Computed values

With rev-vdW-DF2, we obtain for Ti2S3Se [P3m1] an E_f of -1.39 eV/atom.
With LDA, we obtain for Si3GeSn2 [Imm2] (+1.6% uniaxial strain along [001]) a density of states within about 0.2 eV of the Fermi energy of 0.109 states/eV per atom, a strain energy of 1.776 meV per atom and a σ (uniaxial, tension positive) of 1.143 GPa.
With GGA-PBE, we obtain for cubic MgZnIn4O8 [F-43m] a calculated bandgap energy of 1.69 eV.
With LDA, we obtain for a sheet of BiSbSe3 (+1.2% biaxial strain in its plane) an electron band mass of 0.11 m_0.
Calculations on orthorhombic BaSrZr2O6 [Amm2] with optB88-vdW (remark: doubtful: it includes the strain energy of another functional's geometry) yield an E_f of -3.79 eV/atom.
Calculations on triclinic Nb4O5S5 [P-1] with SevenNet-0 (machine-learned potential) yield a G_Hill of 11.45 GPa, a Young's modulus E in the Hill approximation of 31.08 GPa, a Poisson's ratio (Voigt–Reuss–Hill average) of 0.356, a polycrystalline P-wave velocity of 4.025 km s⁻¹, a S-wave velocity of the polycrystalline material of 1.901 km s⁻¹ and a Debye temperature from elastic wave velocities of 224.3 K.
Calculations on monoclinic MnBr2 [C2/m] with LDA+U yield a net magnetic moment μ of 0.00 μB per atom.
Calculations on a nanosheet of SnGeAs4Se8 with r²SCAN+rVV10 (remark: doubtful) yield a CBM depth below vacuum of 5.07 eV.